First-principles data

WSSe, sheet by HSE06 hybrid DFT (remark: doubtful) → EA 3.07 eV
LiAlO2 (P41212), (001) surface, 7.9 Å film by DFT (PBE) → EA 2.53 eV
ordered Sn0.5Ge0.5 (P63mc), (10-10) facet, 3.7 Å film, hydrogen-capped by DFT-LDA → EA 3.67 eV
HgTe (F-43m), (110) surface, 11.5 Å film by DFT (PBE) → EA 4.39 eV [measured: HgTe (F-43m): electron affinity 5.5 eV]
N4Si3, (0001) slab, about 7 Å thick, with P for the outermost N by DFT (PBE) → EA 4.49 eV
Ge3Si2Sn (Imm2), (010) facet, 12.1 Å film, hydrogen-capped by DFT (PBEsol) → EA 3.63 eV
O4PSb (P21/m), freestanding sheet, 1 layer by r²SCAN+D3(BJ) → EA 1.96 eV
indium telluride (InTe), freestanding sheet by DFT (PBEsol) → EA 3.93 eV
HfSSe (P2/m), freestanding sheet, 2 layers by PBE+D3(BJ) → EA 5.22 eV
monoclinic O2Zr (P21/c), (010) facet, 10.4 Å film by HSE06@PBE → EA 1.27 eV [measured: O2Zr (phase not stated): electron affinity 2.5 eV]
PbSb2Te4 (R-3m), sheet, 2 layers by HSE06 hybrid DFT → EA 4.32 eV
platinum telluride (PtTe2), freestanding sheet by DFT (PBEsol) → EA 4.00 eV
2H β-GaSe, freestanding sheet, 3 layers by PBE+D3(BJ) → EA 4.04 eV [measured: GaSe (phase not stated): electron affinity 3.35 eV]
orthorhombic CdO3Sn, (001) facet, 5.6 Å film by DFT (PBE) → EA 5.36 eV
chromium chloride (CrCl3), freestanding sheet by DFT (PBEsol) → EA 4.70 eV
ordered Al0.5In0.25Ga0.25Se, neutral selenium vacancy defect (next to 2 Al and 1 Ga) in a sheet, 32-atom cell by HSE06@PBE (remark: doubtful) → EA 4.28 eV
ordered In0.5Al0.5Se0.5Te0.5 (P3m1), freestanding sheet, 3 layers by PBE0@PBE (remark: doubtful) → EA 4.33 eV
Be3CdS3Se (R3m), (11-20) facet, 9.0 Å film by DFT (PBEsol) → EA 3.74 eV
PbBr2 (R-3m), sheet, 3 layers by HSE06@PBE → EA 4.04 eV
ordered W0.5Mo0.5S1.5Se0.5 (Cm), freestanding sheet, 1 layer by HSE06@PBE (remark: doubtful) → EA 3.78 eV
3R-MoS2 (R3m), sheet, 2 layers by DFT (PBEsol) (remark: doubtful) → EA 4.20 eV [measured: MoS2 (P63/mmc): electron affinity 4 eV]
titanium tin sulfide (TiSnS4), freestanding sheet by r²SCAN+rVV10 → EA 6.36 eV
BAs (P3m1), sheet, 2 layers by PW91 (remark: doubtful) → EA 4.26 eV
zincblende BP, (110) facet, 20.8 Å film by r2SCAN meta-GGA → EA 5.06 eV
CdHgSSe (R3m), (11-20) surface, 8.6 Å film by DFT (PBE) → EA 4.64 eV
BaHfS3 (P3m1), (11-20) surface, 6.7 Å film by DFT (PBEsol) → EA 3.42 eV
ordered Cd0.5Zn0.5Se (P3m1), (11-20) facet, 8.3 Å film by vdW-DF2 → EA 4.72 eV
ordered CsCl0.2Br0.8 (I4/m), (100) facet, 22.6 Å film by DFT (PBE) → EA 0.82 eV
strontium oxide (SrO), (001) slab, about 13 Å thick by HSE03 → EA 1.13 eV
wurtzite AlN (P63mc), (10-10) surface, 8.1 Å film by DFT (PBEsol) → EA 3.17 eV [measured: AlN (wurtzite, P63mc): electron affinity 1.9 eV (298 K)]
tin hafnium sulfide (SnHfS3) (Pnma), (010) facet, 3.7 Å film by DFT (PBEsol) → EA 4.27 eV
rocksalt AgCl, (001) facet, 5.4 Å film by DFT (PBEsol) → EA 4.45 eV [measured: AgCl (Fm-3m): electron affinity 3 eV]